Simulation summary

* diffusion of the pair of substitutional S and a vacancy on Si sites along the (110) twin boundary in MnP-type NiSi: DFT-r2SCAN (remark: not checked against measurements) energy of the defect at the boundary minus that of the same defect in bulk NiSi -0.91 eV